Simulation summary

At the DFT-r2SCAN level, Na5CoSeO2 (space group P4/mmm) shows a net magnetic moment of 0.22 μB per atom.

According to DFT-PBEsol, Cd3Dy (space group I4/mmm) ([110] axis strained uniaxially by -2.4%) has a net magnetic moment of 0.00 μB per atom.

At the WC level, BaCuCrAs2 (space group I-4m2) (collinear up-up-down state) shows a net magnetic moment of 0.15 μB per atom.

At the SOGGA11 level, Co2B (space group I4/mcm) ([110] axis strained uniaxially by +1%) shows a net magnetic moment of 0.66 μB per atom. As measured, unstrained Co2B (I4/mcm) has a saturation moment per atom of 0.507 μB (printed per 3d atom).

At the DFT-HSE06 level, Ca2CuF8 (space group C2/m) ((010)-plane biaxial strain: +1%) shows a net magnetic moment of 0.09 μB per atom.

According to DFT-PBEsol, MoPO5 (space group C2/c) (under an applied pressure of 8 GPa) has a net magnetic moment of 0.13 μB per atom.

According to rMS-RPBEl, Pt8Ni (space group I4/mmm) has a net magnetic moment of 0.25 μB per atom.

According to r2SCAN+rVV10, K2FeSe2 (space group Ibam) has a net magnetic moment of 0.80 μB per atom.

According to DFT-r2SCAN, Ca2VO4 (space group I4/mmm) (in the Sr2VO4 lattice) has a net magnetic moment of 0.14 μB per atom.

At the HSEsol level, TiCr2NbO8 (space group C222) shows a net magnetic moment of 0.42 μB per atom.

At the HLE17 level, Fe2NiAl3 (space group P4/mmm) (on the lattice of Fe2IrAl3) shows a net magnetic moment of 0.66 μB per atom.

At the DFT-r2SCAN level, VSnTeS2Se (space group Cm) shows a net magnetic moment of 0.22 μB per atom.